DFT results

MoN(CO)₂* dissociation into MoN(CO)* and CO* on Mo(110); rev-vdW-DF2 (remark: this method missed its lab check); forward barrier Ea,fwd, referenced to the adsorbed reactant 0.34 eV